| formula | case | functional | remark | ΔEB(Ru 3d5/2) relative to the substrate line [eV] |
|---|---|---|---|---|
| pristine RuAl (110) facet | surface Ru atom (bonded to H, 6 Al and 4 Ru; level with the adsorbate-free surface's top heavy atom) beside reacted RuCp2 (split into C10H9Ru (on Al and Ru) and H (on Ru)), surface coverage 1.00 nm⁻² | PBEsol ΔSCF on r2SCAN+rVV10 geometries | its lab check passed, but had no case like this; other products may be lower | -0.08 |